Calculated properties

- Si–O bond cleavage in SiF₃-OSi(OH)₃ (SiO₂ cluster model) by OH⁻ and N(CH₃)₄⁺ in aqueous solution, 3 extra explicit H2O, [preassociated etchant] = 1 M, associative alternative to the lowest-energy path found: r2SCAN-D4/SMD//B3LYP-D4 (remark: this method missed its lab check) Gibbs free energy barrier at 25 °C (largest rise from the reactants or any preceding minimum) 59.3 kJ/mol
- the aqueous cleavage of the Ge-H bond of GeH(GeH3)2-H (a cluster model of germanium) by water (helped by H3PO4), 3 further explicit waters, etchant at 1 mol/L, direct path with no adduct: ωB97M-V/SMD//B3LYP-D4 (remark: this method missed its lab check; ωB97M-V's barriers for Ge and SiGe are far above those from measured etch rates) Gibbs free energy barrier at 25 °C (largest rise from the reactants or any preceding minimum) 157.6 kJ/mol, log10 of the pseudo-first-order Eyring rate constant per bond in s⁻¹ at 25 °C and 1 mol/L etchant -14.8, Eyring log(k2/M⁻¹ s⁻¹) per bond at 25 °C and infinite dilution -14.8
- breaking of the Si-N bond in a cluster model of SiCN, Si(CH₃)(OH)₂-NHSiH₃, on reaction with HF₂⁻ in the aqueous phase, explicit solvation by 3 further H2O, 1 mol dm⁻³ etchant, by an associative mechanism: LC-ωPBE-D3(BJ)/SMD//B3LYP-D4 (remark: this method missed its lab check; ωB97M-V's Si-N barriers are far below those from measured etch rates) Gibbs free energy barrier at 25 °C (largest rise from the reactants or any preceding minimum) 66.3 kJ/mol, log10 of the pseudo-first-order Eyring rate constant per bond in s⁻¹ at 25 °C and 1 mol/L etchant 1.2
- H₃PO₄-mediated aqueous-phase hydrolysis of the Si–N linkage in Si(OH)-NH at one vertex of a cage-like silicon nitride cluster, Si₄(NH)₆, carrying H at its other vertices, etchant conc. 1 M, 3 added explicit waters, 2nd alternate to the lowest path located, associative type: ωB97M-V/C-PCM//B3LYP-D4 (remark: this method missed its lab check; the vibrations don't confirm a saddle; ωB97M-V's Si-N barriers are far below those from measured etch rates) Gibbs free energy barrier at 25 °C (largest rise from the reactants or any preceding minimum) 73.5 kJ/mol
- the aqueous cleavage of the Si-N bond of Si(OH)3-N(SiH3)2 (a cluster model of silicon nitride) by HF, 3 further explicit waters, etchant at 1 mol/L, associative path: ωB97M-V/SMD//B3LYP-D4 (remark: this method missed its lab check; ωB97M-V's Si-N barriers are far below those from measured etch rates) Gibbs free energy barrier at 25 °C (largest rise from the reactants or any preceding minimum) 61.9 kJ/mol, log10 of the pseudo-first-order Eyring rate constant per bond in s⁻¹ at 25 °C and 1 mol/L etchant 1.9, Eyring log(k2/M⁻¹ s⁻¹) per bond at 25 °C and infinite dilution 1.9
- aqueous cleavage of the Si-O bond of Si(OH)2-O in the ring Si(OH)2O(SiH2O)4 (a cluster model of SiO2) by HF with H3O⁺, 1 M pre-complexed etchant, +3 explicit H2O, associative route: LC-ωPBE-D3(BJ)/SMD//B3LYP-D4 (remark: this method missed its lab check) Gibbs free energy barrier at 25 °C (largest rise from the reactants or any preceding minimum) 66.0 kJ/mol, log10 of the pseudo-first-order Eyring rate constant per bond in s⁻¹ at 25 °C and 1 mol/L preassociated etchant 1.2
- H₃PO₄-induced Si–O bond scission in Si(CH₃)(OH)₂–OSiH₃ (low-k OSG cluster model) in water, explicit solvation by 3 further H2O, 1 mol dm⁻³ etchant, by an associative mechanism: DLPNO-CCSD(T)/CBS//B3LYP-D4 plus ωB97M-V/SMD solvation (remark: this method missed its lab check) Gibbs free energy barrier at 25 °C (largest rise from the reactants or any preceding minimum) 96.3 kJ/mol, log10 of the pseudo-first-order Eyring rate constant per bond in s⁻¹ at 25 °C and 1 mol/L etchant -4.1
- aqueous oxidation of the Ge-H bond of GeH(GeH3)2-H (a cluster model of germanium) by peracetic acid with HF, one-step oxidation mechanism, with 3 additional explicit waters, etchant as a preformed complex at 1 M: LC-ωPBE-D3(BJ)/SMD//B3LYP-D4 (remark: this method missed its lab check; B3LYP-D4 and ωB97M-V disagree, so the saddle may be misplaced; ωB97M-V's barriers for Ge and SiGe are far above those from measured etch rates) Gibbs free energy barrier at 25 °C (largest rise from the reactants or any preceding minimum) 139.0 kJ/mol, log10 of the pseudo-first-order Eyring rate constant per bond in s⁻¹ at 25 °C and 1 mol/L preassociated etchant -11.6
- aqueous cleavage of the Si-Si bond of SiH2(OH)-SiH2CH3 (a cluster model of carbon-doped silicon) by F⁻, 3 additional explicit H₂O, etchant at 1 mol L⁻¹, alternative pathway (associative) rather than the lowest found: PBE0-D3(BJ)/SMD//B3LYP-D4 (remark: this method missed its lab check; rough, as a constrained structure stands in for a saddle) Gibbs free energy barrier at 25 °C (largest rise from the reactants or any preceding minimum) 96.8 kJ/mol
- attack of aqueous HF that severs the Zn–O bond of Zn(OH)(H₂O)₂–OGa(OH)₂(H₂O) (a molecular model of indium, gallium, zinc or tin oxides such as IGZO or ITO), pathway with the entering group first bound to the metal, at 1 M etchant with 3 more explicit waters: ωB97M-V/C-PCM//B3LYP-D4 (remark: this method missed its lab check; the metal has fewer neighbors than in many solids, so may react far more easily than its film; the metal may hold too few waters; ωB97M-V's barriers on metals are below measured ones; forms with a further bridge, which can be much lower, were left out) Gibbs free energy barrier at 25 °C (largest rise from the reactants or any preceding minimum) 18.9 kJ/mol, log10 of the pseudo-first-order Eyring rate constant per bond in s⁻¹ at 25 °C and 1 mol/L etchant 9.5
- aqueous oxidation of the Si-Si bond of SiH2(OH)-SiH2CH3 (a cluster model of carbon-doped silicon) by H2O2, 3 additional H2O treated explicitly, etchant at 1 mol dm⁻³, oxidation in one elementary step as an alternative to the lowest route found: r2SCAN-D4/SMD//B3LYP-D4 (remark: this method missed its lab check) Gibbs free energy barrier at 25 °C (largest rise from the reactants or any preceding minimum) 65.9 kJ/mol
- silicon–carbon bond scission by the HF₂⁻ ion in water for SiC or SiCO modeled as the cluster Si(CH₂SiH₃)₂F-CH₂SiH₃, 3 additional explicit H₂O, etchant at 1 mol L⁻¹, alternative pathway (associative) rather than the lowest found: PBE0-D3(BJ)/SMD//B3LYP-D4 (remark: this method missed its lab check) Gibbs free energy barrier at 25 °C (largest rise from the reactants or any preceding minimum) 164.1 kJ/mol
- Ge(SiH₃)₂(OH)–SiH₃ + H2O (aqueous Ge–Si cleavage, SiGe cluster model), 3 additional explicit water molecules, pure water, direct pathway without an adduct, not the lowest path found: ωB97M-V/SMD//B3LYP-D4 (remark: this method missed its lab check; ωB97M-V's barriers for Ge and SiGe are far above those from measured etch rates) Gibbs free energy barrier at 25 °C (largest rise from the reactants or any preceding minimum) 166.1 kJ/mol
- reaction in which H₂O₂ oxidizes the Si-Si bond of the silicon model cluster Si(SiH₃)(OH)₂-SiH₃ in water, microsolvated by 3 additional H2O, etchant at 1 M, multistep oxidative route, not the lowest identified: ωB97M-V/SMD//B3LYP-D4 (remark: this method missed its lab check) Gibbs free energy barrier at 25 °C (largest rise from the reactants or any preceding minimum) 96.7 kJ/mol
- aqueous cleavage of the Si-O bond of Si(OH)2-O in the ring Si(OH)2O(SiH2O) (a cluster model of strained SiO2) by water, associative mechanism, in pure water, 3 extra water molecules treated explicitly: r2SCAN-D4/SMD//B3LYP-D4 (remark: this method missed its lab check) Gibbs free energy barrier at 25 °C (largest rise from the reactants or any preceding minimum) 21.2 kJ/mol, log10 k (Eyring, per bond, k in s⁻¹, 25 °C, pure water) 9.1
- TiF₃–OTi(OH)₃ + H₃O⁺(aq) (Ti–O acid hydrolysis, TiO₂ cluster model), microsolvated by 3 additional H2O, c(etchant) = 1 mol/L, bond hydrolysis: r2SCAN-D4/SMD//B3LYP-D4 (remark: this method missed its lab check; probably too high, as the hydronium must stay beside the bond; the metal has fewer neighbors than in many solids, so may react far more easily than its film; the metal may hold too few waters; ωB97M-V's barriers on metals are below measured ones; forms with a further bridge, which can be much lower, were left out) Gibbs free energy barrier at 25 °C (largest rise from the reactants or any preceding minimum) 54.4 kJ/mol, log10 of the pseudo-first-order Eyring rate constant per bond in s⁻¹ at 25 °C and 1 mol/L etchant 3.3